Calculated properties

monoclinic ordered LiInS0.5Te1.5 (space group C2) by r²SCAN+D3(BJ)-ATM -> conduction-band effective mass 0.26 m_e
CaAl2Te4 (space group Cccm) by AM05 -> conduction-band effective mass 0.31 m_e
trigonal Sn2TeS6 (space group P-31m) by MS0 -> conduction-band effective mass 0.62 m_e
Y2SnMoO8 (space group I-4) by r²SCAN (remark: doubtful) -> conduction-band effective mass 3.58 m_e
monoclinic CuAgBi2O4 (space group C2/m) by r²SCAN+rVV10 -> conduction-band effective mass 0.39 m_e
tetragonal Al2SSe2 (space group I41md) by r²SCAN+rVV10 -> conduction-band effective mass 0.39 m_e
RbKPtH2 (space group R3m) by r²SCAN -> conduction-band effective mass 0.72 m_e
rhombohedral ordered Mg0.5Zn0.5Se (space group R3m) by revTPSS -> conduction-band effective mass 0.14 m_e
LiTlGeF6 (space group P312) by r²SCAN -> conduction-band effective mass 0.88 m_e
rhombohedral CsScSTe (space group R3m) by WC -> conduction-band effective mass 0.50 m_e
AgCd2InS4 (space group I-42m) by r²SCAN -> conduction-band effective mass 0.14 m_e
monoclinic RbGeH2 (space group C2) by N12-SX -> conduction-band effective mass 0.42 m_e
orthorhombic Cd3SSeTe (space group Imm2) by LDA -> conduction-band effective mass 0.05 m_e
tetragonal B3N2P (space group I-4m2) by PBEsol -> conduction-band effective mass 0.41 m_e
K2CdSiSe4 (space group I-4) by r²SCAN-L -> conduction-band effective mass 0.31 m_e
NaLi3Be2TeS3 (space group Cm) by PBEsol -> conduction-band effective mass 0.77 m_e
tetragonal ordered Rb0.5K0.5NaSe0.75S0.25 (space group I4mm) by LMBJ -> conduction-band effective mass 0.39 m_e
monoclinic W2MoS5Se (space group Cm) by rVV10 (remark: doubtful) -> conduction-band effective mass 0.67 m_e
orthorhombic Ti3Pt3GeSi2 (space group Imm2) by GLLB-SC (remark: doubtful) -> conduction-band effective mass 0.57 m_e
tetragonal BeAg2SiTe4 (space group I-4) by PBEsol -> conduction-band effective mass 0.25 m_e
monoclinic BaYBS4 (space group C2/m) by PBEsol -> conduction-band effective mass 0.62 m_e
KCu3O2 (space group P-3m1) by PBEsol -> conduction-band effective mass 1.03 m_e
CsMgSb (space group P4/nmm) by HSE06 -> conduction-band effective mass 0.28 m_e
monoclinic PTaO4 (space group Cm) by PBEsol -> conduction-band effective mass 0.65 m_e